Simulation summary

r2SCAN+rVV10 predicts that orthorhombic CsKP2Pt in Cmcm has a ΔEf of -0.69 eV/atom.

DFT-r2SCAN predicts that tetragonal In6MgSc in P4/mmm has a modulus of the magnesium nuclear quadrupole coupling e²Qq/h of 1.83 MHz and a highest Mg NQR frequency of 0.548 MHz.

DFT-r2SCAN predicts that rhombohedral LaPd2Sb in R-3m has a N(EF) including spin-orbit coupling of 0.35 per eV per atom.

DFT-r2SCAN predicts that orthorhombic AsCo2Sb in Pmma has a bare plasma frequency ωpl of 2.95 eV, an rms electron group velocity at EF of 3.29 ×10⁵ m/s, a product of electrical resistivity ρ and carrier mean free path λ of 19.9 ×10⁻¹⁶ Ω m², a minimum plasma energy ħω_p of 2.64 eV, a plasma frequency along the direction where it is highest of 3.13 eV and a ρ0λ along the best axis of 16.9 ×10⁻¹⁶ Ω m².

r2SCAN with spin–orbit coupling predicts that trigonal Cs3O8Se2Tl in P-3m1 has a spin-orbit-induced spin splitting in the valence band of 0.00 meV, a valence-band spin-splitting constant of 0.00 eV Å, a conduction-band spin splitting of 0.00 meV and a SOC-induced spin-splitting parameter α (conduction band) of 0.00 eV Å.

DFT-r2SCAN predicts that monoclinic Ba3InSr in C2/m has a ΔEf of -0.25 eV/atom.

DFT-r2SCAN gives hexagonal GdO7Rb3Si2 in P63/mmc a me* (∥ ab) of 0.60 mₑ and an effective electron mass in the c direction of 0.50 mₑ.

DFT-r2SCAN gives tetragonal BaMgTl in P4/nmm an EFG Vzz (Ba) of 3.44 ×10²¹ V/m², an asymmetry parameter η of the Ba EFG tensor of 0.00, a modulus of the barium nuclear quadrupole coupling e²Qq/h of 19.7 MHz, a highest Ba NQR frequency of 9.83 MHz, an EFG Vzz (Mg) of 0.15 ×10²¹ V/m² and an asymmetry parameter η of the Mg EFG tensor of 0.00.

DFT-r2SCAN predicts that rhombohedral BaCu2Ga4Pd in R-3m has a second-order elastic constant C11 of 135 GPa, a second-order elastic constant C12 of 57.2 GPa, a second-order elastic constant C13 of 40.1 GPa, a second-order elastic constant C33 of 117 GPa, a second-order elastic constant C44 of 36.0 GPa and a second-order elastic constant C14 of -22.0 GPa.

DFT-HSE06 predicts that SrRhF5 in C2/c has a theoretical minimum direct band gap of 2.96 eV and a theoretical band gap in the presence of spin-orbit coupling of 2.93 eV.

DFT-r2SCAN gives orthorhombic MoN2OSr in Pmc21 a conduction-band effective mass of 0.80 mₑ.

DFT-r2SCAN predicts that tetragonal B2MoV2 in P4/mbm has a theoretical band gap of 0.00 eV.

r2SCAN with spin–orbit coupling predicts that triclinic C10H12N2O in P-1 has a spin-orbit-induced spin splitting in the valence band of 0.00 meV, a valence-band spin-splitting constant of 0.00 eV Å, a conduction-band spin splitting of 0.00 meV and a SOC-induced spin-splitting parameter α (conduction band) of 0.00 eV Å.

r2SCAN+rVV10 gives orthorhombic CsGdMnTe3 in Cmcm a volume of 36.5 Å3/atom.

DFT-r2SCAN predicts that rhombohedral CdF6Hg in R-3 has a me* (∥ ab) of 7.2 mₑ.

DFT-r2SCAN predicts that rhombohedral CoH6Sm in R-3m has a number of 5d electrons per samarium atom in filled states of 1.8, a barycentre of the filled part of the Sm 5d band referenced to the valence band edge Ev of -2.91 eV, a number of 3d electrons per cobalt atom in filled states of 7.9, a barycentre of the filled part of the Co 3d band referenced to the valence band edge Ev of -0.91 eV, a number of 1s electrons per hydrogen atom in filled states of 1.2 and a barycentre of the filled part of the H 1s band referenced to the valence band edge Ev of -3.17 eV.

DFT-r2SCAN predicts that CaTi2TeO8 in C2/m has a second-order elastic constant C11 of 115 GPa, a second-order elastic constant C12 of 53.8 GPa, a second-order elastic constant C13 of 5.0 GPa, a second-order elastic constant C22 of 352 GPa, a second-order elastic constant C23 of 149 GPa and a second-order elastic constant C33 of 275 GPa.

DFT-r2SCAN predicts that monoclinic CuMg5O6 in C2/m has a number of 3d electrons per copper atom in filled states of 9.3, a barycentre of the filled part of the Cu 3d band referenced to the valence band edge Ev of -2.40 eV, a number of 2p electrons per oxygen atom in filled states of 5.5 and a barycentre of the filled part of the O 2p band referenced to the valence band edge Ev of -3.30 eV.

r2SCAN+U predicts that orthorhombic Li2O12P3Ti2 in Pbcn has a net magnetic moment μ of 0.05 μB/atom.

DFT-r2SCAN predicts that monoclinic Ga2La2Pd in C2/m has an unscreened plasma energy of the conduction electrons of 2.55 eV, a smallest eigenvalue of the unscreened plasma frequency tensor of 1.81 eV, a lowest plasmon energy of 12.47 eV, a plasmonic quality factor −ε1/ε2 at 633 nm of 0.20, a solar-weighted absorptance of an optically thick sample of 43 % and a luminous transmittance T_lum for a 10 nm thin film of 33 %.

DFT-r2SCAN predicts that orthorhombic CuMn4N2Zn in Amm2 has a ρλ product along the least favorable axis of 85.8 ×10⁻¹⁶ Ω m².

DFT-r2SCAN gives hexagonal AgGdGe in P-62m (remark: metallic, and in good metals electrons carry most of the heat) a K/G of 1.67, a longitudinal acoustic velocity of 4.22 km/s, a shear wave velocity of 2.44 km/s, an average acoustic velocity of 2.70 km/s, a Debye temperature θD of 291 K and a minimum lattice thermal conductivity κ_min of 0.66 W/m·K.

DFT-r2SCAN predicts that monoclinic CoGaRh6 in C2/m has an EFG Vzz (Co) of 3.52 ×10²¹ V/m², an asymmetry parameter η of the Co EFG tensor of 0.06, a modulus of the cobalt nuclear quadrupole coupling e²Qq/h of 35.8 MHz, a highest Co NQR frequency of 7.67 MHz, an EFG Vzz (Ga) of -0.69 ×10²¹ V/m² and an asymmetry parameter η of the Ga EFG tensor of 0.54.

DFT-r2SCAN predicts that orthorhombic Fe3Ga2Ir3 in Pmmm has a N(EF) including spin-orbit coupling of 0.40 per eV per atom.

r2SCAN+rVV10 predicts that monoclinic CsK2Np3S8 in Pc has an EFG Vzz (Cs) of -11.8 ×10²¹ V/m², an asymmetry parameter η of the Cs EFG tensor of 0.11, a modulus of the cesium nuclear quadrupole coupling e²Qq/h of 0.979 MHz and a highest Cs NQR frequency of 0.209 MHz.

DFT-r2SCAN gives monoclinic Ni2Sn4Y3 in C2/m a reflectivity (450 nm) of 48 %, a reflectivity (550 nm) of 47 %, a reflectivity (633 nm) of 44 % and a reflectivity (650 nm) of 44 %.

r2SCAN+rVV10 gives orthorhombic Ag4Br3Cl in Pmmn a splitting of the top two valence bands of 0.00 eV.

DFT-r2SCAN predicts that tetragonal AuCu2Ni in P4/mmm has a ρλ product along the least favorable axis of 10.9 ×10⁻¹⁶ Ω m².

r2SCAN+rVV10 gives tetragonal InSbSn2 in I-42d an In–Sn nearest-neighbor distance of 2.81 angstrom and a Sn–Sb nearest-neighbor distance of 2.87 angstrom.

r2SCAN+U predicts that KNa2UF6 in R3 has a formation energy relative to the convex hull of 81 meV per atom and a density of 4.48 g/cm³.

DFT-r2SCAN predicts that AgGa in P-6m2 has an average Ag Bader charge of -0.13 e and an average Ga Bader charge of 0.13 e.

DFT-r2SCAN predicts that hexagonal Mg2Tl in P-62m has a Mg–Tl nearest-neighbor distance of 2.93 angstrom.